{"formula": "Al(C2H5)Br2 adsorbed on Al-terminated Al3Ti(110)", "xc": "rev-vdW-DF2", "remark": "some starts fell apart, so it may be short-lived", "shortest bond from adsorbate Al to surface Ti [Å]": 2.79, "shortest bond from adsorbate Al to surface Al [Å]": 2.96, "shortest bond from adsorbate Br to surface Al [Å]": 2.48, "longest Al-Br bond length within the adsorbate [Å]": 2.66, "Al-C bond length within the adsorbate [Å]": 2.00, "C-C bond length within the adsorbate [Å]": 1.53}